When cesium auride [Pm-3m] (-3.6% uniaxial strain along [001]) is calculated with r2SCAN, the directional harmonic mean hole mass ⟨1/m_h*⟩⁻¹ is 0.174 mₑ. We ran PBEsol on antifluorite dipotassium sulfide (remark: doubtful) and found that its directional harmonic mean hole mass ⟨1/m_h*⟩⁻¹ is 3.078 mₑ. We ran revPBE+D3(BJ)+SOC on lithium phosphide [Fm-3m] and found that its directional harmonic mean hole mass ⟨1/m_h*⟩⁻¹ is 0.405 mₑ. When ordered Sc0.5In0.5N [R-3m] is calculated with optB86b-vdW, the directional harmonic mean hole mass ⟨1/m_h*⟩⁻¹ is 0.418 mₑ. When ordered Ge0.25Si0.75 [P3m1] (-0.5% uniaxial strain along [0001]) is calculated with SCAN, the directional harmonic mean hole mass ⟨1/m_h*⟩⁻¹ is 0.218 mₑ, the energy relative to the unstrained structure is 0.354 meV/atom and the σ_uniaxial (tensile > 0) is -1.054 GPa. We ran AM05 on gallium(III) phosphide and found that its directional harmonic mean hole mass ⟨1/m_h*⟩⁻¹ is 0.212 mₑ. Measurements on GaP (F-43m) find a hole mass of 0.6 m_e (weighted average). When delafossite CuRhO2 is calculated with PBEsol (remark: doubtful), the directional harmonic mean hole mass ⟨1/m_h*⟩⁻¹ is 1.996 mₑ. When HfSiC2 [R3m] (-2.4% biaxial strain in the (0001) plane) is calculated with PBEsol (remark: doubtful), the directional harmonic mean hole mass ⟨1/m_h*⟩⁻¹ is 1.130 mₑ. We ran PBE on c-boron nitride and found that its directional harmonic mean hole mass ⟨1/m_h*⟩⁻¹ is 0.502 mₑ. We ran PBE on B1 calcium sulphide (-1.5% biaxial strain in the (001) plane) and found that its directional harmonic mean hole mass ⟨1/m_h*⟩⁻¹ is 0.494 mₑ, its energy relative to the unstrained structure is 4.780 meV/atom and its mean in-plane stress (negative in compression) is -2.271 GPa. We ran PBE+D3(BJ) on rutile MgF2 [P42/mnm] (at 4 GPa) and found that its directional harmonic mean hole mass ⟨1/m_h*⟩⁻¹ is 2.897 mₑ. When ordered Ba0.25Sr0.75S [Pm-3m] is calculated with PBEsol, the directional harmonic mean hole mass ⟨1/m_h*⟩⁻¹ is 0.526 mₑ, the G_VRH is 31.66 GPa, the polycrystalline Young's modulus (Hill) is 78.76 GPa, the highest Γ-point phonon frequency of the simulation cell is 229.4 1/cm, the energy relative to the composition-weighted average of BaS and SrS in their Fm-3m forms is 28.73 meV/atom and the Poisson's ratio (Voigt–Reuss–Hill average) is 0.244.